Computed values

Q: What does ωB97M-V//ωB97X-D3(BJ) give for the gas-phase dissociation (CH2SiCl2)2⁻ → C2H3Cl4Si2 (SMILES Cl[Si]1(Cl)[CH][Si](Cl)(Cl)C1) + H⁻ (parent molecule: 1,1,3,3-tetrachloro-1,3-disilacyclobutane) (remark: not checked against measurements)?
A: The dissociation energy at 0 K is 4.04 eV.

Task: estimate the ωB97M-V//ωB97X-D3(BJ) result for the gas-phase dissociation RhH(CO)2⁻ → Rh(CO)2 + H⁻ (remark: not checked against measurements).
Answer: dissociation energy at 0 K 3.24 eV

Q: What does ωB97M-V//ωB97X-D3(BJ) give for the gas-phase dissociation Si(NMe2)3(OEt)⁺ → Si(NMe2)3⁺ + OEt (remark: not checked against measurements; a structure keeps a stray imaginary mode)?
A: The dissociation energy at 0 K is 2.75 eV.

Q: What does ωB97M-V//ωB97X-D3(BJ) give for the gas-phase dissociation AlI⁻ → Al⁻ + I (remark: not checked against measurements)?
A: The dissociation energy at 0 K is 3.72 eV.